First-principles data

Formula; Symmetry; Case; Method; Minimum Cl–Cl nearest-neighbor distance [Å]; Minimum interatomic distance r_min for Cl-N pairs [Å]; Minimum interatomic distance r_min for Cl-Zr pairs [Å]; Minimum N–N nearest-neighbor distance [Å]; Minimum interatomic distance r_min for N-Zr pairs [Å]; Minimum Zr–Zr nearest-neighbor distance [Å]
cubic ZrN; #225; randomly distributed substitutional Cl on N sites, 5.8 per 100 lattice sites, or 12% of the N sites; PBEsol; 2.88; 2.99; 2.39; 3.08; 2.08; 2.79